DFT results

In experiments on CdSO4 (rhombic, Pmn21), the density is 4.69 g/cm³. DFT-r2SCAN gives anhydrous cadmium sulfate in I-4, No. 82 a ρ of 3.95 g cm⁻³, an E_compound − E_competing phases of 81 meV per atom and a cohesion energy of 4.02 eV/atom. r²SCAN+rVV10 predicts that Cs2VAs2 in Ibam has a ρ of 4.40 g cm⁻³ and a cohesion energy of 3.20 eV/atom. r²SCAN+U predicts that TlVMoCl₆ in P3m1, No. 156 has a ρ of 3.43 g cm⁻³. r²SCAN+rVV10 predicts that Pb₅O₄S in Pmmn, No. 59 has a ρ of 8.76 g cm⁻³, an E_compound − E_competing phases of 23 meV per atom and a cohesion energy of 4.13 eV/atom.